First-principles data

bare Si(100)-p(2×2), buckled-dimer reconstruction, reaction SiCl3* → SiCl2* + Cl* (further dissociation; following Si2Cl6 → SiCl3* + SiCl3*; the grafted Si is bonded to one Si of the surface; SiCl3 = trichlorosilyl), slab model with a 1.18 nm² lateral cell by r2SCAN+rVV10 => bond distance of the new Cl-Si bond in the product state 2.09 Å, length of the newly formed Si-Si bond in the product 2.42 Å